Formula, System, Functional, Remark, Result
"polar orthorhombic (Pca21) ZrO2 with La on 6.25% of the cation sites, Ge on 3.12% of the cation sites and compensating vacancies on 1.56% of the O sites", "stress-free, one quasi-random Zr29La2GeO63 cell, lowest unconstrained path found for polarization reversal in 32 formula units", DFT (LDA), not checked against measurements; its saddle is one of uniform reversal, switching barrier 17.8 meV per formula unit
polar orthorhombic (Pca21) HfO2 with Ca on 3.12% of the cation sites and compensating vacancies on 1.56% of the O sites, "(001) film at 0% biaxial strain, one quasi-random Hf31CaO63 cell, uniform polarization reversal with the polar and spacer layers swapping roles", DFT-r2SCAN, not checked against measurements, "switching barrier 43.7 meV per formula unit; energy of the reversed state relative to the start, with the dopants left in place 17.0 meV per formula unit; spontaneous polarization (half the charge switched along c) 48.4 μC/cm²"
wurtzite-type GaN with calcium substituted on 16.7% and tantalum on 8.33% of the cation sites, "stress-free, one quasi-random Ga36Ca8Ta4N48 cell, lowest unconstrained path found for polarization reversal in 48 formula units", r2SCAN+rVV10, not checked against measurements, switching barrier 83.6 meV per formula unit
wurtzite GaN containing 41.7 at.% scandium relative to total cations, "(0001) film at -2% biaxial strain, one quasi-random Ga28Sc20N48 cell, lowest unconstrained path found for polarization reversal in 48 formula units", DFT (LDA), not checked against measurements, switching barrier 77.7 meV per formula unit
polar orthorhombic (Pca21) HfO2, "(101) film at -3% biaxial strain, uniform polarization reversal with the polar and spacer layers swapping roles", DFT (LDA), not checked against measurements, switching barrier 46.8 meV per formula unit; spontaneous polarization (half the charge switched along c) 62.8 μC/cm²
Mg-substituted polar orthorhombic HfO2 with Mg on 3.12% of cation sites and 1.56% of the O sites vacant to compensate it, "(111) film at -3% biaxial strain, one quasi-random Hf31MgO63 cell, uniform polarization reversal with oxygen crossing the cation planes, through Pbcm", DFT-PBEsol, not checked against measurements, "switching barrier 138.9 meV per formula unit; energy of the reversed state relative to the start, with the dopants left in place 1.0 meV per formula unit; spontaneous polarization (half the charge switched along c) 65.3 μC/cm²"
polar orthorhombic (Pca21) Hf0.5Zr0.5O2 with La on 6.25% of the cation sites and compensating vacancies on 1.56% of the O sites, "(001) film at -3% biaxial strain, one quasi-random Hf15Zr15La2O63 cell, uniform polarization reversal with the polar and spacer layers swapping roles", r2SCAN+rVV10, not checked against measurements, "switching barrier 70.7 meV per formula unit; energy of the reversed state relative to the start, with the dopants left in place 49.1 meV per formula unit; spontaneous polarization (half the charge switched along c) 58.8 μC/cm²"
Sr-substituted polar orthorhombic ZrO2 with Sr on 3.12% of cation sites and 1.56% of the O sites vacant to compensate it, "(111) film at 0% biaxial strain, one quasi-random Zr31SrO63 cell, lowest unconstrained path found for polarization reversal in 32 formula units", HSE06 on r2SCAN+rVV10 geometries, not checked against measurements, switching barrier 28.8 meV per formula unit